DFT results

Within harmonic transition-state theory on RPBE//rev-vdW-DF2, CHNH2* → NH2* + CH* on Si-terminated NbSi2(10-12) is found to have a log10 of the reverse rate coefficient in s⁻¹ per surface site at 300 °C, for unit coverages of the reacting species of -6.7.

the reaction CH3C(O)CHCHCHC* → CH2C(O)CHCHCHC* + H* on Rh(211) was studied in optB88-vdW//rev-vdW-DF2 (remark: the same calculation in rev-vdW-DF2 missed its lab check), where its energy barrier for the surface reaction from the adsorbed initial state equals 0.83 eV.

Within r²SCAN on r²SCAN+rVV10 geometries, the reaction Si-C + HF → Si-F + H-C of one molecule with one Si-C bond in organosilicate glass (SiCOH) with 25% of its bridges as Si-CH2-Si (Si32C16O48H32 model) (one bond chosen for a low TS, 1.86 Å long, coordination 2 O + 2 C at the attacked Si and 2 H + 2 Si at the leaving C, angles to the bond at that C 105°, 106°, 126°) (remark: barely checked against measurements; the glass is a bond-switching model; probably about 0.2 eV too low, to judge by coupled cluster on molecules) is found to have a transition state energy ETS (referenced to the free gas and pristine glass) of 1.27 eV and a barrier height from the molecule's lowest-energy configuration adjacent to the bond of 1.58 eV.

NH3 adsorbed on a full inhibitor layer of acetic acid (bound by AcOH + OH* → C2H3O2* + H2O; 3.4 per nm²) on amorphous SiO2 with 4.1×10¹⁴ OH/cm² (slab cell with a surface area of 1.45 nm²) was studied in ωB97M-V//r²SCAN+rVV10 (remark: r2SCAN+rVV10 missed its lab check on layers' densities and losses; one patch of a glass that a learned potential made; the slab has a lower form), where its molecular E_ads, negative for exothermic adsorption equals -0.48 eV.

A substitutional Al atom neighboring Cr in an interstitial position in Si (charge 0, spin 5/2, about C3v symmetry, nucleus: Cr with 9 Si at 2.50 to 2.77 Å and 1 Al at 2.51 Å, part of the defect and with the most spin) was studied in hybrid DFT (HSE06), where its ∫(ρ↑ − ρ↓) dV over the atom's Voronoi cell equals 3.978 electrons, its PAW-sphere s spin population of the atom equals 0.033 electrons, its p-orbital spin population in the atom's PAW sphere equals 0.038 electrons and its atomic d spin population ρd (PAW sphere) equals 3.723 electrons.

the reaction Si(CF3)F2(g) + e⁻ → SiF2(g) + CF3⁻(g) was studied in CCSD(T)//ωB97X-D3(BJ) (remark: not checked against measurements), where its 0 K thermochemical limit for the reaction equals -0.37 eV.

An O atom (bonded to 1 In, 1 Ga and 1 Zn; 2.75 Å from the defect) at interstitial H (charge -1; as H on metal; nearest metals Zn at 1.6 Å, Ga at 1.8 Å, In at 3.1 Å, Ga at 3.2 Å and Ga at 3.2 Å) in amorphous In-Ga-Zn-O (In:Ga:Zn = 1:2:1) was studied in LAK on r²SCAN geometries (remark: such values missed their lab check; a learned potential made the glass; usually not the lowest form at this charge), where its ¹⁷O quadrupole coupling C_Q (eQV_zz/h) equals -4.05 MHz.

Within harmonic transition-state theory on r²SCAN+rVV10//rev-vdW-DF2, the fragmentation Ta(NH)F(a) → TaF(a) + NH(a) on (10-11)-oriented ε-TaN with nitrogen termination (remark: the same calculation in rev-vdW-DF2 missed its lab check on barriers; the saddle has no imaginary mode on a rigid slab) is found to have a log10 k_fwd (s⁻¹) at 200 °C of 4.1, a log10 k_fwd (s⁻¹) at 300 °C of 5.6, a log10 k_fwd (s⁻¹) at 400 °C of 6.6 and a log10 of the reverse rate coefficient in s⁻¹ per surface site at 300 °C, for unit coverages of the reacting species of 7.7.

Within transition-state theory on HSE06-D3(BJ)//r²SCAN+rVV10, WCl5 adsorbed on a full inhibitor layer of aniline (bound by aniline + OH* → C6H6N* + H2O; 4.5 per nm²), less one molecule per cell, on amorphous Al2O3 with 7.2×10¹⁴ OH/cm² (in-plane cell area 1.11 nm², pressure of the gas 10 Pa) (remark: not checked against measurements; one patch of a glass that a learned potential made; the slab has a lower form; with estimated vibrations) is found to have a log10 of the fractional coverage of physisorbed or chemisorbed intact molecules in equilibrium with the gas at 400 °C, not counting reactions of -7.7.

An H atom (of a hydroxyl; nearest O at 1.044 and 1.42 Å; its O has In at 2.14 Å (which has 6 O), In at 2.17 Å (6 O), In at 2.20 Å (5 O)) at interstitial H (charge +1; as a hydroxyl; nearest metals In at 2.5 Å, In at 2.6 Å, In at 2.7 Å, In at 2.7 Å and In at 2.7 Å) in amorphous In2O3 was studied in DFT (r2SCAN) (remark: such values missed their lab check, which had only other elements; a learned potential made the glass), where its ²H quadrupole coupling constant C_Q equals 0.108 MHz and its asymmetry parameter η of the electric field gradient tensor equals 0.13.

an isolated pair of neutral P and Ba atoms (lowest electronic state found, head-on collision, by centre-of-mass energy) was studied in scalar-relativistic Hartree-Fock (remark: not checked against measurements), where its minimum interatomic separation R_min in a collision at 1 eV equals 2.251 angstrom, its minimum interatomic separation R_min in a collision at 3 eV equals 2.040 angstrom, its minimum interatomic separation R_min in a collision at 10 eV equals 1.746 angstrom, its minimum interatomic separation R_min in a collision at 30 eV equals 1.458 angstrom, its minimum interatomic separation R_min in a collision at 100 eV equals 1.144 angstrom and its minimum interatomic separation R_min in a collision at 300 eV equals 0.839 angstrom.

AA-stacked bilayer MoSe2 (parallel, AbA AbA) (compressive normal stress of 4 GPa across the layers, letters run bottom to top, capital letters denote anions) was studied in rev-vdW-DF2 (remark: not checked against measurements; sensitive to the choice of valence shells), where its H − H(AbA BcB) equals 217.95 meV per unit cell and its interlayer distance between facing atomic planes equals 3.410 angstrom.